First-principles data

h-boron nitride (P6₃/mmc), Al–C defect pair (Al_B–C_B), at the measured lattice, charge +1, atom: C with 3 N at 1.33 to 1.39 Å, part of the defect
functional: HSE06 ΔSCF on r²SCAN geometries
remark: such values missed their lab check
C 1s core-level shift with respect to C_N in the -1 charge state: 10.25 eV

bare Rh(111) surface, C atom (in C6H18HfN3; bonded to 3 H and N; C-N 1.45 Å) of the adsorbed product of the step Hf(NMe2)4 → Hf(NMe2)3* + NMe2*, coverage 1.01 per nm²
functional: RPBE ΔSCF on r²SCAN+rVV10 geometries
remark: not checked against measurements; the product may have lower forms; the hole is probably overscreened in this small cell
core-level C 1s binding-energy shift (relative to C bonded to 3 H and N in gaseous Hf(NMe2)4, a mean over 8 such atoms, after adding the adsorbate-free surface's work function): -0.27 eV

trimethylsilylated α-cristobalite SiO₂(101) (2.4 OSiMe3/nm², 2.4 OH/nm²), C atom (in a molecule with no bond to the surface; bonded to O and 2 C; one of 2 alike) of intact adsorbed 2,2,6,6-tetramethyl-3,5-heptanedione (enol), coverage 0.61 per nm²
functional: HSE06 ΔSCF on r²SCAN+rVV10 geometries
remark: not checked against measurements; one of several forms of this termination
core-level C 1s binding-energy shift (relative to C bonded to O and 2 C in gaseous Hthd, a mean over 2 such atoms): -0.11 eV

hydroxylated wurtzite ZnO(0001), with 5.6 bridging OH per nm², C atom (in C10H14InO4; bonded to H and 2 C; one of 2 alike) of the adsorbed product of the step O-H* + In(acac)3 → O-In(acac)2* + Hacac, coverage 0.92 per nm²
functional: r²SCAN ΔSCF on r²SCAN+rVV10 geometries
remark: not checked against measurements; the slab has an unscreened polarization field; the product may have lower forms
core-level C 1s binding-energy shift (relative to C bonded to H and 2 C in gaseous In(acac)3): -1.49 eV
initial-state part of the C 1s shift (relative to C bonded to H and 2 C in gaseous In(acac)3): -0.55 eV
final-state (screening) part of the C 1s shift (relative to C bonded to H and 2 C in gaseous In(acac)3): -0.94 eV